Calculated properties

When the removal of one surface atom as SiCl2(g) on H-capped Si(100)-(2×1) dimer surface, one H per dimer atom, after Cl substitution of 6.8 H per square nanometre (in-plane supercell area: 1.18 nm2) is calculated with RPBE//r2SCAN+rVV10 (remark: not checked against measurements; an upper bound), the E_removal (easiest site found, any ligands from the surface) is 4.00 eV.

When dissociative ionization of gaseous InCl₂(NSi₂H₆) to InCl₂⁺ + NSi₂H₆ + 2e⁻ by electron impact is calculated with CCSD(T)//ωB97X-D3(BJ) (remark: not checked against measurements), the 0 K thermochemical threshold energy is 11.48 eV.

We ran LAK on r2SCAN geometries on an O atom (bonded to 2 In, 1 Ga and 1 Zn; 2.80 Å from the defect) at interstitial H (charge -1; as H on metal; nearest metals In at 1.9 Å, In at 1.9 Å, Ga at 2.8 Å, Ga at 2.8 Å and Zn at 3.2 Å) in amorphous form of InGaZnO₄ (remark: such values missed their lab check; a learned potential made the glass; usually not the lowest form at this charge; includes a lasting rearrangement of the glass) and found that its nuclear quadrupole coupling constant C_Q of ¹⁷O is -2.14 MHz.

When isobutene adsorbed on α-cristobalite SiO2(101) with 4.9 single silanols per nm² (molecular adsorption, coverage 0.61 nm⁻²) is calculated with r2SCAN+rVV10 (remark: this method missed its lab check), the adsorption energy E_ads (negative = exothermic) is -0.53 eV.

When H₃O⁺-assisted cleavage of the W–O bond by HF in water for the WO₂(OH)-OWO₂OH cluster model of WO₃ (3 additional explicit water molecules, 1 M preassociated etchant, incoming ligand binds to the metal first) is calculated with PBE0-D3(BJ)/SMD//B3LYP-D4 (remark: this method missed its lab check; the change with temperature is unreliable; the metal has fewer neighbors than in many solids, so may react far more easily than its film; the metal may hold too few waters; ωB97M-V's barriers on metals are below measured ones; forms with a further bridge, which can be much lower, were left out), the log10(k_Eyring/s⁻¹) per bond at 80 °C with 1 mol/L pre-associated etchant is 5.9.

When the Si vacancy in Si1 Ta2 (space group I4/mcm, no. 140) is calculated with RPBE + defect scattering theory (remark: not checked against measurements; spin-orbit coupling would change it), the direction-averaged residual resistivity per atomic percent in the dilute limit is 29.7 μΩ cm per at.%.

When Ti₂PbC MAX phase is calculated with RPBE (remark: not checked against measurements), the ρ₀λ product along a (constant mean free path approximation) is 9.70 ×10⁻¹⁶ Ω m², the ρ₀λ product along c (constant mean free path approximation) is 40.2 ×10⁻¹⁶ Ω m² and the (ρ₀λ)_avg, average over transport directions, constant mean free path is 13.0 ×10⁻¹⁶ Ω m².

When the reaction Hf(NEtMe)4 → Hf(NEtMe)3* + NEtMe* (Hf(NEtMe)4 = tetrakis(ethylmethylamido)hafnium) at a full inhibitor layer of butylphosphonic acid (bound by BuPO3H2 → PC4H10O3* + ½ H2; 5.4 per nm²), less one molecule per cell, on clean W(110) surface (10 Pa gas pressure, 1.48 nm² cell) is calculated with transition-state theory on r2SCAN+rVV10 (remark: not checked against measurements; a surface atom is drawn up, over an unknown barrier; from a constrained structure, not a true saddle; its electronic state is in doubt; the inhibitors move aside, over an unknown barrier; the reference layer relaxed to a lower form; with estimated vibrations), the log10 of the pre-exponential factor for the reaction from the adsorbed state in s⁻¹ at 250 °C is 9.6 and the log10 of the surface reaction rate constant relative to the adsorbed state, k in s⁻¹, T = 250 °C is -104.3.

We ran r2SCAN on Hg incorporated on the Hf sublattice in monoclinic HfO₂ (space group P2₁/c, no. 14) (total magnetic moment 1 μB for q = -3 and 0 μB for q = -4, metastable configuration at q = -4) (remark: one charge is never the lowest (negative U)) and found that its configuration-coordinate difference ΔQ between the q = -3 and q = -4 equilibrium geometries is 15.80 amu^½ Å and its largest atom displacement on changing charge state, -3/-4 is 1.06 Å.

When an Ag interstitial in 4H-SiC (total magnetic moment 1 μB for q = 0 and 0 μB for q = -1, metastable configuration at q = 0) is calculated with r2SCAN + one-dimensional multiphonon theory with HSE06 coupling (remark: one charge is never the lowest (negative U); such values missed their lab check badly, and real capture can be far faster), the electron capture cross-section σ_n at 300 K via direct multiphonon emission, defect charge q = 0 before capture is 7.4e-16 cm².

When Li(O₂CH)(g) dissociating to Li(g) and O₂CH(g) is calculated with r2SCAN-D4//ωB97X-D3(BJ) (remark: not checked against measurements), the 0 K bond dissociation energy is 4.96 eV.

When Zn diffusing by the vacancy mechanism in Al1 Ni1 (space group Pm-3m, no. 221) (occupying the Al lattice site, associated with a missing Al atom) is calculated with RPBE on r2SCAN geometries (remark: not checked against measurements; an upper bound; activation energies built on it missed their lab check), the E_m (3D) is 1.80 eV and the highest transition-state energy among the impurity hops, referenced to the ground-state impurity–vacancy complex is 1.58 eV.